Simulation summary

Compound & Space group & Case & Functional & N(E) within ~0.4 eV of E$_F$ [states/eV per atom] \\
\hline
AuSn2Sb2 & P-1 & neutral Au interstitial, 30-atom cell & r2SCAN+D3(BJ) & 0.390 \\
Si3CGe2 & Cm & neutral C vacancy, 30-atom cell & LDA & 0.166 \\
ThRu2B2 & Fddd & Fe substituting for Ru, 12.5% Fe & TPSS & 0.386 \\
AlB2-type NbB2 & P6/mmm & Ti substituting for Nb, 1 in 8 & r2SCAN+D3(BJ)-ATM & 0.305 \\